DFT results

| Compound | Symmetry | Theory | Remark | Result | lab value |
|---|---|---|---|---|---|
| K3ScV2O8 | P-3m1 | r²SCAN+rVV10 | - | E_form -2.82 eV atom⁻¹ | - |
| LaPtGe | I41md | r2SCAN meta-GGA | - | resistivity ρ at 300 K 120.2 μΩ-cm | - |
| BeAl2S4 | Pnma | r²SCANh | - | E_form -1.28 eV atom⁻¹ | - |
| AlPtDy | P-62m | DFT (PBE) | 4f levels left out | theoretical electronic band gap 0.00 eV | - |
| ordered KTe0.5S1.5 | Cc | HSEsol | - | theoretical direct gap Eg^dir 3.44 eV; theoretical density 2.73 g/cc; E_hull (compound itself excluded from the hull) 13 meV/atom | - |
| LuCs3Cl6 | P21/c | r²SCAN+rVV10 | - | E_form -2.51 eV atom⁻¹ | - |
| InZnLa | P63/mmc | r2SCAN meta-GGA | - | theoretical density 6.78 g/cc; E_hull (compound itself excluded from the hull) 39 meV/atom; DOS(EF) 0.45 per eV per atom | - |
| AgCdPS4 | I-4 | r2SCAN meta-GGA | - | magnetic moment per atom 0.00 Bohr magnetons per atom | - |
| CrKH3 | P63/mmc | r2SCAN meta-GGA | - | volume 14.9 Å³ per atom | - |
| WCrRa2O6 | Cmc21 | r²SCAN+U+rVV10 | - | E_form -2.69 eV atom⁻¹ | - |
| PbCsBr2Cl | Pnma | DFT (PBEsol) | - | theoretical density 4.76 g/cc | - |
| Ruddlesden–Popper V2Sr3O7 | - | r²SCAN+U | - | volume 12.6 Å³ per atom | - |
| CrF3 | Pnma | r²SCAN+U | - | weak magnetisation μ0M 36.6 mT | - |
| NaAuSb | Cmcm | r2SCAN meta-GGA | - | theoretical density 7.41 g/cc; E_hull (compound itself excluded from the hull) 44 meV/atom; E_coh per atom 2.73 eV atom⁻¹; DOS(EF) 0.14 per eV per atom | - |
| CrAg2F6 | C2/m | r²SCAN+U | - | theoretical electronic band gap 0.17 eV | - |
| Ni2O3 | Cc | r²SCAN+U | - | theoretical density 5.83 g/cc | Ni2O3 (phase not stated): density 4.8 g/cm³ |
| Si2O3I2 | Cm | DFT (PBE) | - | theoretical density 2.74 g/cc; E_hull (compound itself excluded from the hull) 40 meV/atom; E_coh per atom 4.90 eV atom⁻¹ | - |
| NaOH | R-3 | DFT (PBE) | - | E_form -1.29 eV atom⁻¹ | NaOH (α, Cmcm): formation enthalpy -426.6 kJ/mol (298 K) |
| LaCuCl4 | I41/a | r²SCAN+rVV10 | - | E_form -2.09 eV atom⁻¹ | - |
| OsAlSi | P213 | DFT (PBE) | - | magnetic moment per atom 0.00 Bohr magnetons per atom | - |
| V2O5 | I213 | r²SCAN+U | - | theoretical density 1.48 g/cc; E_hull (compound itself excluded from the hull) 67 meV/atom | V2O5 (shcherbinaite, Pmmn): density 3.36 g/cm³ (synthetic) |
| NaPS2 | Cm | HSE06 hybrid DFT | - | theoretical electronic band gap 1.32 eV | - |
| BaAuIn | Pnma | DFT (PBE) | - | theoretical density 8.41 g/cc; E_coh per atom 3.05 eV atom⁻¹; DOS(EF) 0.32 per eV per atom | - |
| ThI3F | C2/m | rev-vdW-DF2 | - | E_form -1.96 eV atom⁻¹ | - |